Simulation summary

compound; symmetry; case; theory; remark; result
ZrHfCN; P4/mmm; -; PBEsol; -; "N(E) within ~0.2 eV of E_F 0.234 states/eV per atom; mean magnitude of the group velocity on the Fermi surface 8.526 10⁵ m/s"
tetragonal rutile vanadium(IV) oxide(1 0 0) surface; -; slab thickness = 11.5 Å; rev-vdW-DF2; -; "N(E) within ~0.2 eV of E_F 0.484 states/eV per atom; spin polarisation of the electronic states near the Fermi level 90.48 %; maximum spin magnetic moment on a single atom 1.291 Bohr magnetons"
SnGeSe4; P2/m; -; LDA; doubtful; N(E) within ~0.2 eV of E_F 0.179 states/eV per atom
ZnNi; -; (110)-oriented slab, around 8 angstroms thick, outermost zinc swapped out for platinum; PBE; doubtful; "N(E) within ~0.2 eV of E_F 1.185 states/eV per atom; spin polarisation of the electronic states near the Fermi level -35.15 %; maximum spin magnetic moment on a single atom 0.245 Bohr magnetons"
Al6NbTi(0 1 0) surface; C2/m; slab thickness = 9.6 Å; PBEsol; -; N(E) within ~0.2 eV of E_F 0.609 states/eV per atom
GaPtLi2(1 1 0) surface; F-43m; slab thickness = 8.5 Å; PBEsol; -; N(E) within ~0.2 eV of E_F 0.378 states/eV per atom
AgSb2AlSe5; P3m1; -; rev-vdW-DF2; -; N(E) within ~0.2 eV of E_F 0.157 states/eV per atom
TiZrN2; R-3m; -; PBEsol; -; N(E) within ~0.2 eV of E_F 0.386 states/eV per atom
MnNb2(0001) surface; P-3m1; slab thickness = 8.5 Å; LDA; doubtful; N(E) within ~0.2 eV of E_F 0.862 states/eV per atom
HgSn3; P63/mmc; -; PBEsol; doubtful; N(E) within ~0.2 eV of E_F 0.454 states/eV per atom
TiSSe; P3m1; 2D sheet, 4-layer-thick film; vdW-DF; -; N(E) within ~0.2 eV of E_F 0.218 states/eV per atom
WCrB2(0 1 0) surface; Amm2; slab thickness = 4.5 Å; PBE; doubtful; N(E) within ~0.2 eV of E_F 0.920 states/eV per atom
beta-tin Si; I41/amd; (110) surface, 21.9 Å film; WC; -; N(E) within ~0.2 eV of E_F 0.387 states/eV per atom
AlCuAg2(0 1 0) surface; Cm; slab thickness = 4.4 Å; LDA; -; N(E) within ~0.2 eV of E_F 0.535 states/eV per atom
HfTi2; C2/m; -; LDA; -; N(E) within ~0.2 eV of E_F 1.104 states/eV per atom
CrTiO4(0 1 0) surface; Cmmm; slab thickness = 13.0 Å; PBE; -; "N(E) within ~0.2 eV of E_F 0.315 states/eV per atom; spin polarisation of the electronic states near the Fermi level 100 %; maximum spin magnetic moment on a single atom 2.223 Bohr magnetons"
face-centered cubic palladium(1 1 0) surface; -; slab thickness = 4.2 Å; PBE; -; N(E) within ~0.2 eV of E_F 2.716 states/eV per atom
zinc-blende iron mononitride; F-43m; -; RPBE; -; "N(E) within ~0.2 eV of E_F 0.620 states/eV per atom; mean magnitude of the group velocity on the Fermi surface 3.776 10⁵ m/s"
titanium(III) oxybromide (TiOBr); Pmmn; 2D sheet, 1-layer; rev-vdW-DF2; -; N(E) within ~0.2 eV of E_F 0.521 states/eV per atom
Nb2AsP(0 1 0) surface; Imm2; slab thickness = 6.8 Å; PBEsol; -; N(E) within ~0.2 eV of E_F 0.583 states/eV per atom
WGeSi; -; (110) film, about 9 Å thick, with Sn for the outermost Ge; LDA; -; N(E) within ~0.2 eV of E_F 0.661 states/eV per atom
NbTa2CN2(0 1 0) surface; Amm2; slab thickness = 9.2 Å; r2SCAN; -; N(E) within ~0.2 eV of E_F 0.425 states/eV per atom
ZnMg2(0 0 1) surface; C2/m; slab thickness = 14.2 Å; LDA; doubtful: the k-mesh, or the interpolation on it, may be too coarse; N(E) within ~0.2 eV of E_F 0.395 states/eV per atom
NbVS4; Cmmm; -; PBEsol; -; N(E) within ~0.2 eV of E_F 0.646 states/eV per atom